Calculated properties

formula; system; theory; remark; result
an O vacancy with added N near the interface of orthorhombic Hf0.5Zr0.5O2(100) on amorphous SiO2; 0.7 Å into the orthorhombic Hf0.5Zr0.5O2 from interface 1; HISS; "one site in one model; the defect moves or rebonds away from this site; includes a wider rearrangement of the stack; its depth differs with its charge; the same calculation in HSE06 missed its lab check"; position of the +5/+4 level above the valence-band top of orthorhombic Hf0.5Zr0.5O2 2.16 eV
O vacancy close to the o-Hf0.5Zr0.5O2(100)/a-Al2O3 heterointerface; a-Al2O3 side, 2.9 Å from interface 2, site with 3 Al nearest neighbors; r²SCAN; "one site in one model; a metastable level in HSE06; the same calculation in HSE06 missed its lab check"; position of the +1/0 level above the valence-band top of orthorhombic Hf0.5Zr0.5O2 3.28 eV